DFT results

| formula | space group | system | functional | remark | result |
|---|---|---|---|---|---|
| tetragonal Co$_{2}$RbSe$_{2}$ | I4/mmm, No. 139 | (1 0 1)-oriented surface, 11.0 Å thin film | GGA-PBEsol | - | surface energy 0.62 J/m² |
| rhombohedral Al$_{4}$CdP$_{4}$Se | R3m, No. 160 | neutral point defect $\mathrm{V_{P}}$ (site 3 of 4), 40-atom cell, chemical potentials of the pure elements | PET-OMat-S (machine-learned potential) | - | formation energy 3.82 eV |
| LiNiH3 | Pm-3m | N substituting for H, 1 in 24 | GGA-PBEsol | - | lattice constant a 3.240 Å; mean distance from the doped site to its 2 nearest neighbours 1.732 Å; change in volume per atom 2.854 % |
| monoclinic W$_{3}$Si$_{5}$Ge | C2, No. 5 | - | HSE06 hybrid DFT | - | calculated band gap 0.40 eV |
| monoclinic Ag$_{2}$Au$_{6}$Mn | C2/m, No. 12 | (0 0 1)-oriented surface, 16.4 Å thin film | r2SCAN+rVV10 | doubtful: it includes the strain energy of another functional's geometry | surface energy 1.48 J/m² |
| tetragonal Al$_{7}$RhRu$_{6}$ | P4/mmm, No. 123 | - | GGA-PBEsol | - | formation energy -0.70 eV per atom |
| tetragonal GaAgV | P4/nmm, No. 129 | point defect $\mathrm{Ta_{V}}$, site fraction 1/8 | optPBE-vdW | - | substitution energy 0.43 eV |
| Al$_{2}$GaN$_{3}$ | - | (010)-oriented film, film thickness ~14 Å, {110}-oriented with respect to the parent cubic axes, B in place of the outermost Al | HSE06 hybrid DFT | - | calculated smallest direct gap 3.281 eV |
| hexagonal Ni$_{7}$Mo | P$\bar{6}$m2, No. 187 | neutral point defect $\mathrm{Mo_{Ni}}$ (site 3 of 3), Mo-rich environment, 24 atoms per supercell | r2SCAN+SOC | - | formation energy 0.39 eV |
| hexagonal Al$_{6}$Zn$_{2}$Fe | P$\bar{6}$2m, No. 189 | neutral point defect $\mathrm{V_{Zn}}$, 27-atom supercell | PBEsol+DMFT | - | largest lasting moment of a d shell in the paramagnet 0.248 μB; largest instantaneous moment of a d shell 1.629 μB |
| hexagonal InPd$_{2}$Sr | P6$_{3}$/mmc, No. 194 | - | r2SCAN meta-GGA | - | density of states within about 0.4 eV of the Fermi level 0.446 states/eV per atom |
| tetragonal CuAu$_{2}$Ta | P4/mmm, No. 123 | (1 1 0)-oriented surface, 6.2 Å thin film | r2SCAN meta-GGA | - | work function 4.65 eV |
| hexagonal RuY$_{3}$Ba | P6$_{3}$/mmc, No. 194 | (10$\bar{1}$0)-oriented surface, 20.2 Å thin film | HISS | doubtful: it includes the strain energy of another functional's geometry | surface energy 0.55 J/m² |
| monoclinic ScY$_{2}$La$_{3}$O$_{9}$ | Cm, No. 8 | point defect $\mathrm{Lu_{Y}}$ (site 2 of 2), site fraction 1/4 | B3LYP | - | calculated widest gap near the Fermi level 5.608 eV; calculated gap between filled and empty levels 5.608 eV |
| cubic Ca$_{3}$SbBr$_{3}$ | Pm$\bar{3}$m, No. 221 | point defect $\mathrm{Si_{Sb}}$, site fraction 1/4 | MACE-MPA-0 (machine-learned potential) | - | substitution energy 1.76 eV |
| tetragonal ordered KLiS$_{0.5}$Se$_{0.5}$ | P4mm, No. 99 | - | HISS | - | calculated widest gap near the Fermi level 4.277 eV; calculated gap between filled and empty levels 4.277 eV |
| cubic AlCuFeTi | F$\bar{4}$3m, No. 216 | (1 1 0)-oriented surface, 16.6 Å thin film | HSE06 hybrid DFT | - | density of states within about 0.2 eV of the Fermi level 0.570 states/eV per atom |
| cubic InCuAuY | F$\bar{4}$3m, No. 216 | - | r2SCAN+SOC | - | calculated band gap 0.00 eV |
| YbBr2 | Pbcn | (110) surface, 10.1 Å film | HSE06 hybrid DFT | doubtful | ionization energy 5.59 eV |
| orthorhombic TaHf$_{3}$N$_{4}$ | Pmm2, No. 25 | neutral point defect $\mathrm{V_{Ta}}$, 32-atom supercell | r2SCAN meta-GGA | - | density of states within about 0.4 eV of the Fermi level 0.267 states/eV per atom |
| Sc6ZnTe2 | P-62m | Y substituting for Sc (12-fold site), 1 in 18 | GGA-PBEsol | - | density of states within about 0.4 eV of the Fermi level 1.138 states/eV per atom |
| β-ZnP$_{2}$ | P2$_{1}$/c, No. 14 | point defect $\mathrm{Be_{P}}$ (site 1 of 4), site fraction 1/32 | r2SCAN+rVV10 | doubtful | substitution energy 1.67 eV |
| ScPtAl | Pnma | - | HSE12s+SOC | - | calculated band gap 0.00 eV |
| Mg6Pt5Ag | P2/m | - | GGA-PBEsol | without LO-TO splitting | highest zone-center phonon 361 cm⁻¹ |